DFT results

SrTh2N2F4 [I4/mmm], temperature: 300; GGA-PBEsol; lattice thermal conductivity in its best direction at 300 K by the Boltzmann equation in PBEsol: 7.91 W/(m K); lattice thermal conductivity in PBEsol at 300 K in the worst direction: 2.39 W/(m K); ratio of the lattice thermal conductivity in PBEsol at 300 K in the best direction to that in the worst: 3.3; mean lattice thermal conductivity with one isotope of each element at 300 K by the Boltzmann equation in PBEsol: 6.08 W/(m K); mean width of the phonons, as a share of their frequency, at 300 K by the Boltzmann equation in PBEsol: 3.1 %; share of the lattice thermal conductivity that is tunnelling between modes at 300 K by the Boltzmann equation in PBEsol: 6 %
NaAlSi2S6 [Cc], temperature: 300; GGA-PBEsol; lattice thermal conductivity in its best direction at 300 K by the Boltzmann equation in PBEsol: 1.24 W/(m K); mean lattice thermal conductivity with one isotope of each element at 300 K by the Boltzmann equation in PBEsol: 0.87 W/(m K); share of the heat-carrying phonons' scattering that is by four-phonon collisions at 300 K by the Boltzmann equation in PBEsol: 28 %; free path beyond which half of the heat is carried at 300 K by the Boltzmann equation in PBEsol: 4.5 nm
orthorhombic potassium copper phosphide (K2CuP) [Cmcm], temperature: 300; GGA-PBEsol; lattice thermal conductivity in its best direction at 300 K by the Boltzmann equation in PBEsol: 1.96 W/(m K); lattice thermal conductivity in its worst direction at 300 K by the Boltzmann equation in PBEsol: 1.41 W/(m K); ratio of the best direction's lattice thermal conductivity to the worst's at 300 K by the Boltzmann equation in PBEsol: 1.39; mean lattice thermal conductivity with one isotope of each element at 300 K by the Boltzmann equation in PBEsol: 1.67 W/(m K); mean width of the phonons, as a share of their frequency, at 300 K by the Boltzmann equation in PBEsol: 3.3 %; free path beyond which half of the heat is carried at 300 K by the Boltzmann equation in PBEsol: 8.8 nm
monoclinic scandium tantalum oxide (ScTaO4) [C2/m], temperature: 300; GGA-PBEsol; lattice thermal conductivity in its best direction at 300 K by the Boltzmann equation in PBEsol: 13.89 W/(m K); lattice thermal conductivity in PBEsol at 300 K in the worst direction: 5.97 W/(m K); ratio of the lattice thermal conductivity in PBEsol at 300 K in the best direction to that in the worst: 2.3; mean lattice thermal conductivity with one isotope of each element at 300 K by the Boltzmann equation in PBEsol: 9.20 W/(m K); mean width of the phonons, as a share of their frequency, at 300 K by the Boltzmann equation in PBEsol: 2.0 %; share of the lattice thermal conductivity that is tunnelling between modes at 300 K by the Boltzmann equation in PBEsol: 4 %
trigonal potassium lanthanum protactinium oxide (KLa2PaO6) [P-3m1], temperature: 300; GGA-PBEsol; lattice thermal conductivity in its best direction at 300 K by the Boltzmann equation in PBEsol: 6.10 W/(m K); lattice thermal conductivity in its worst direction at 300 K by the Boltzmann equation in PBEsol: 1.79 W/(m K); ratio of the best direction's lattice thermal conductivity to the worst's at 300 K by the Boltzmann equation in PBEsol: 3.40; mean lattice thermal conductivity with one isotope of each element at 300 K by the Boltzmann equation in PBEsol: 4.68 W/(m K); mean width of the phonons, as a share of their frequency, at 300 K by the Boltzmann equation in PBEsol: 2.7 %; share of the lattice thermal conductivity that is tunnelling between modes at 300 K by the Boltzmann equation in PBEsol: 8 %
monoclinic Li2TeO4 [C2/m], temperature: 300; GGA-PBEsol; lattice thermal conductivity in its best direction at 300 K by the Boltzmann equation in PBEsol: 56.79 W/(m K); lattice thermal conductivity in PBEsol at 300 K in the worst direction: 10.47 W/(m K); ratio of the lattice thermal conductivity in PBEsol at 300 K in the best direction to that in the worst: 5.4; mean lattice thermal conductivity with one isotope of each element at 300 K by the Boltzmann equation in PBEsol: 30.06 W/(m K); mean width of the phonons, as a share of their frequency, at 300 K by the Boltzmann equation in PBEsol: 1.4 %; share of the lattice thermal conductivity that is tunnelling between modes at 300 K by the Boltzmann equation in PBEsol: 1 %
tetragonal ordered Ge0.75Si0.25 [I-42d], temperature: 300; GGA-PBEsol; lattice thermal conductivity in its best direction at 300 K by the Boltzmann equation in PBEsol: 42.44 W/(m K); lattice thermal conductivity in its worst direction at 300 K by the Boltzmann equation in PBEsol: 36.72 W/(m K); ratio of the best direction's lattice thermal conductivity to the worst's at 300 K by the Boltzmann equation in PBEsol: 1.16; mean lattice thermal conductivity with one isotope of each element at 300 K by the Boltzmann equation in PBEsol: 45.08 W/(m K); mean width of the phonons, as a share of their frequency, at 300 K by the Boltzmann equation in PBEsol: 0.4 %; free path beyond which half of the heat is carried at 300 K by the Boltzmann equation in PBEsol: 564.3 nm
rhombohedral ordered Mg0.8Hg0.2O [R-3m], temperature: 300; GGA-PBEsol; lattice thermal conductivity in its best direction at 300 K by the Boltzmann equation in PBEsol: 18.87 W/(m K); mean lattice thermal conductivity with one isotope of each element at 300 K by the Boltzmann equation in PBEsol: 15.49 W/(m K); share of the heat-carrying phonons' scattering that is by four-phonon collisions at 300 K by the Boltzmann equation in PBEsol: 10 %; free path beyond which half of the heat is carried at 300 K by the Boltzmann equation in PBEsol: 20.2 nm
monoclinic francium uranium tantalum oxide (FrUTaO6) [P2_1], temperature: 300; GGA-PBEsol; lattice thermal conductivity in its best direction at 300 K by the Boltzmann equation in PBEsol: 1.27 W/(m K); mean lattice thermal conductivity with one isotope of each element at 300 K by the Boltzmann equation in PBEsol: 1.21 W/(m K); share of the heat-carrying phonons' scattering that is by four-phonon collisions at 300 K by the Boltzmann equation in PBEsol: 12 %; free path beyond which half of the heat is carried at 300 K by the Boltzmann equation in PBEsol: 3.3 nm; lattice thermal conductivity along a at 300 K by the Boltzmann equation in PBEsol: 1.25 W/(m K); lattice thermal conductivity along b at 300 K by the Boltzmann equation in PBEsol: 1.27 W/(m K)
orthorhombic ordered Hf0.5Ti0.5O2 [Pca2_1], temperature: 300; GGA-PBEsol; lattice thermal conductivity in its best direction at 300 K by the Boltzmann equation in PBEsol: 3.35 W/(m K); mean lattice thermal conductivity with one isotope of each element at 300 K by the Boltzmann equation in PBEsol: 2.98 W/(m K); share of the heat-carrying phonons' scattering that is by four-phonon collisions at 300 K by the Boltzmann equation in PBEsol: 5 %; free path beyond which half of the heat is carried at 300 K by the Boltzmann equation in PBEsol: 20.0 nm
rhombohedral scandium gallium oxide (ScGaO3) [R3c], temperature: 300; GGA-PBEsol; lattice thermal conductivity in its best direction at 300 K by the Boltzmann equation in PBEsol: 9.41 W/(m K); lattice thermal conductivity in its worst direction at 300 K by the Boltzmann equation in PBEsol: 9.19 W/(m K); ratio of the best direction's lattice thermal conductivity to the worst's at 300 K by the Boltzmann equation in PBEsol: 1.02; mean lattice thermal conductivity with one isotope of each element at 300 K by the Boltzmann equation in PBEsol: 9.29 W/(m K); mean width of the phonons, as a share of their frequency, in PBEsol at 300 K: 2.3 %; share of the lattice thermal conductivity that is tunnelling between modes at 300 K by the Boltzmann equation in PBEsol: 6 %
tetragonal Be2Sr3P2F4 [I4/mmm], temperature: 300; GGA-PBEsol; lattice thermal conductivity in its best direction at 300 K by the Boltzmann equation in PBEsol: 9.06 W/(m K); lattice thermal conductivity in PBEsol at 300 K in the worst direction: 3.19 W/(m K); ratio of the lattice thermal conductivity in PBEsol at 300 K in the best direction to that in the worst: 2.8; mean lattice thermal conductivity with one isotope of each element at 300 K by the Boltzmann equation in PBEsol: 7.12 W/(m K); mean width of the phonons, as a share of their frequency, at 300 K by the Boltzmann equation in PBEsol: 1.6 %; free path beyond which half of the heat is carried at 300 K by the Boltzmann equation in PBEsol: 14.9 nm